Computed values

compound & system & method & remark & result \\
\hline
polar o-Hf$_{0.5}$Zr$_{0.5}$O$_{2}$ co-doped on the cation sublattice with Sc (3.12%) and Ta (3.12%) & no applied stress, one quasirandom Hf$_{15}$Zr$_{15}$ScTaO$_{64}$ supercell, single-domain homogeneous reversal, Pbcm-mediated, O crossing from one side of the cation planes to the other & HSE06 on r2SCAN+rVV10 geometries & - & theoretical band-gap energy (at the transition state) 5.35 eV \\
4H-silicon carbide & nitrogen–hydrogen defect pair (N$_{\mathrm{C}}$–H$_{\mathrm{i}}$), 4H polytype, charge +1, spin 1/2, on the quasi-cubic site of C, about Cs symmetry, nucleus: Si with 4 C at 1.88 to 1.90 Å, 3.94 Å from the atom with the most spin, mean of 2 alike & HSE & this charge is never the stable one; the isotropic part lacks core polarization & weakest principal silicon-29 hyperfine coupling -23.6 MHz; median-magnitude eigenvalue of A(²⁹Si) -23.9 MHz; silicon-29 hyperfine interaction along the principal axis of strongest coupling -36.6 MHz \\